[a learned potential, harmonic, on a structure that the potential relaxed and DFT didn't] BiCoTeO6 (P-31c, trigonal): lowest Γ-point optical phonon frequency from a machine-learned potential (negative if imaginary) = 78 cm⁻¹, highest Γ-point phonon frequency without LO-TO splitting (machine-learning potential) = 724 cm⁻¹, minimum phonon frequency over cell-doubling q-points with a machine-learned interatomic potential (negative values denote imaginary frequencies) = 43 cm⁻¹, MLIP minimum phonon frequency ω_min (negative if imaginary, otherwise 0) = 0 cm⁻¹, phonon ω_max (MLIP) = 740 cm⁻¹, average vibrational frequency calculated with a machine-learned force field = 394 cm⁻¹
[a learned potential, harmonic, on a structure that the potential relaxed and DFT didn't] Na4Mn3Sb2O10 (P-1, triclinic): lowest Γ-point optical phonon frequency from a machine-learned potential (negative if imaginary) = 54 cm⁻¹, highest Γ-point phonon frequency without LO-TO splitting (machine-learning potential) = 656 cm⁻¹, minimum phonon frequency over cell-doubling q-points with a machine-learned interatomic potential (negative values denote imaginary frequencies) = 31 cm⁻¹, MLIP minimum phonon frequency ω_min (negative if imaginary, otherwise 0) = 0 cm⁻¹, phonon ω_max (MLIP) = 683 cm⁻¹, average vibrational frequency calculated with a machine-learned force field = 331 cm⁻¹
[a learned potential, harmonic, on a structure that the potential relaxed and DFT didn't] Ba3P4 (Fdd2): lowest Γ-point optical phonon frequency from a machine-learned potential (negative if imaginary) = 55 cm⁻¹, highest Γ-point phonon frequency without LO-TO splitting (machine-learning potential) = 391 cm⁻¹, minimum phonon frequency over cell-doubling q-points with a machine-learned interatomic potential (negative values denote imaginary frequencies) = 39 cm⁻¹, MLIP minimum phonon frequency ω_min (negative if imaginary, otherwise 0) = 0 cm⁻¹, phonon ω_max (MLIP) = 397 cm⁻¹, average vibrational frequency calculated with a machine-learned force field = 167 cm⁻¹
[a learned potential, harmonic, on a structure that the potential relaxed and DFT didn't] pyrochlore Lu2V2O7 (Fd-3m): lowest Γ-point optical phonon frequency from a machine-learned potential (negative if imaginary) = -54 cm⁻¹, highest Γ-point phonon frequency without LO-TO splitting (machine-learning potential) = 788 cm⁻¹, minimum phonon frequency over cell-doubling q-points with a machine-learned interatomic potential (negative values denote imaginary frequencies) = -54 cm⁻¹, MLIP minimum phonon frequency ω_min (negative if imaginary, otherwise 0) = -54 cm⁻¹, phonon ω_max (MLIP) = 809 cm⁻¹
[a learned potential, harmonic, on a structure that the potential relaxed and DFT didn't] Zn2Ge3O8 (P4332): lowest Γ-point optical phonon frequency from a machine-learned potential (negative if imaginary) = 119 cm⁻¹, highest Γ-point phonon frequency without LO-TO splitting (machine-learning potential) = 804 cm⁻¹, minimum phonon frequency over cell-doubling q-points with a machine-learned interatomic potential (negative values denote imaginary frequencies) = 71 cm⁻¹, MLIP minimum phonon frequency ω_min (negative if imaginary, otherwise 0) = 0 cm⁻¹, phonon ω_max (MLIP) = 825 cm⁻¹, average vibrational frequency calculated with a machine-learned force field = 424 cm⁻¹
[a learned potential, harmonic, on a structure that the potential relaxed and DFT didn't] lithium metavanadate (R3c, rhombohedral): lowest Γ-point optical phonon frequency from a machine-learned potential (negative if imaginary) = 173 cm⁻¹, highest Γ-point phonon frequency without LO-TO splitting (machine-learning potential) = 909 cm⁻¹, minimum phonon frequency over cell-doubling q-points with a machine-learned interatomic potential (negative values denote imaginary frequencies) = 125 cm⁻¹, MLIP minimum phonon frequency ω_min (negative if imaginary, otherwise 0) = 0 cm⁻¹, phonon ω_max (MLIP) = 940 cm⁻¹, average vibrational frequency calculated with a machine-learned force field = 415 cm⁻¹
[a learned potential, harmonic, on a structure that the potential relaxed and DFT didn't] Sc5Hf3N8 (R-3m, rhombohedral): lowest Γ-point optical phonon frequency from a machine-learned potential (negative if imaginary) = 137 cm⁻¹, highest Γ-point phonon frequency without LO-TO splitting (machine-learning potential) = 619 cm⁻¹, minimum phonon frequency over cell-doubling q-points with a machine-learned interatomic potential (negative values denote imaginary frequencies) = 102 cm⁻¹, MLIP minimum phonon frequency ω_min (negative if imaginary, otherwise 0) = 0 cm⁻¹, phonon ω_max (MLIP) = 619 cm⁻¹, average vibrational frequency calculated with a machine-learned force field = 376 cm⁻¹
[a learned potential, harmonic, on a structure that the potential relaxed and DFT didn't] Sc2AgHg (Fm-3m, cubic): lowest Γ-point optical phonon frequency from a machine-learned potential (negative if imaginary) = 63 cm⁻¹, highest Γ-point phonon frequency without LO-TO splitting (machine-learning potential) = 208 cm⁻¹, minimum phonon frequency over cell-doubling q-points with a machine-learned interatomic potential (negative values denote imaginary frequencies) = -14 cm⁻¹, MLIP minimum phonon frequency ω_min (negative if imaginary, otherwise 0) = -14 cm⁻¹, phonon ω_max (MLIP) = 232 cm⁻¹
[a learned potential, harmonic, on a structure that the potential relaxed and DFT didn't] Ca2(CN2)F2 (P-3m1, trigonal): lowest Γ-point optical phonon frequency from a machine-learned potential (negative if imaginary) = 106 cm⁻¹, highest Γ-point phonon frequency without LO-TO splitting (machine-learning potential) = 2144 cm⁻¹, minimum phonon frequency over cell-doubling q-points with a machine-learned interatomic potential (negative values denote imaginary frequencies) = 24 cm⁻¹, MLIP minimum phonon frequency ω_min (negative if imaginary, otherwise 0) = 0 cm⁻¹, phonon ω_max (MLIP) = 2216 cm⁻¹, average vibrational frequency calculated with a machine-learned force field = 430 cm⁻¹
[a learned potential, harmonic, on a structure that the potential relaxed and DFT didn't] lanthanum copper oxytelluride (P4/nmm, tetragonal), element: Cu: lowest Γ-point optical phonon frequency from a machine-learned potential (negative if imaginary) = 44 cm⁻¹, highest Γ-point phonon frequency without LO-TO splitting (machine-learning potential) = 428 cm⁻¹, minimum phonon frequency over cell-doubling q-points with a machine-learned interatomic potential (negative values denote imaginary frequencies) = 16 cm⁻¹, MLIP minimum phonon frequency ω_min (negative if imaginary, otherwise 0) = 0 cm⁻¹, phonon ω_max (MLIP) = 512 cm⁻¹, average vibrational frequency calculated with a machine-learned force field = 179 cm⁻¹
[a learned potential, harmonic, on a structure that the potential relaxed and DFT didn't] In5Te6 (C2/m, monoclinic): lowest Γ-point optical phonon frequency from a machine-learned potential (negative if imaginary) = 45 cm⁻¹, highest Γ-point phonon frequency without LO-TO splitting (machine-learning potential) = 145 cm⁻¹, minimum phonon frequency over cell-doubling q-points with a machine-learned interatomic potential (negative values denote imaginary frequencies) = 30 cm⁻¹, MLIP minimum phonon frequency ω_min (negative if imaginary, otherwise 0) = 0 cm⁻¹, phonon ω_max (MLIP) = 147 cm⁻¹, average vibrational frequency calculated with a machine-learned force field = 89 cm⁻¹
[a learned potential, harmonic, on a structure that the potential relaxed and DFT didn't] Cs4FeMo3O12 (Cc, monoclinic): lowest Γ-point optical phonon frequency from a machine-learned potential (negative if imaginary) = 22 cm⁻¹, highest Γ-point phonon frequency without LO-TO splitting (machine-learning potential) = 947 cm⁻¹, minimum phonon frequency over cell-doubling q-points with a machine-learned interatomic potential (negative values denote imaginary frequencies) = 12 cm⁻¹, MLIP minimum phonon frequency ω_min (negative if imaginary, otherwise 0) = 0 cm⁻¹, phonon ω_max (MLIP) = 947 cm⁻¹, average vibrational frequency calculated with a machine-learned force field = 307 cm⁻¹